{"compound": "amorphous InGaZnO4 (a-InGaZnO4)", "system": "O atom (neighbours Zn at 1.91 Å (which has 4 O), In at 2.05 Å (5 O), In at 2.07 Å (6 O), Zn at 2.44 Å (4 O); 2.58 Å from the defect) at an O vacancy holding two H (charge 0; as two H on metals; the missing O was bonded to 2 In, 1 Ga and 1 Zn; nearest metals Ga at 2.1 Å, In at 2.2 Å, Zn at 2.3 Å, In at 2.5 Å and Zn at 3.2 Å)", "method": "r²SCAN", "remark": "such values missed their lab check; a learned potential made the glass", "quadrupole coupling C_Q of ¹⁷O [MHz]": 4.60, "field-gradient asymmetry η": 0.60}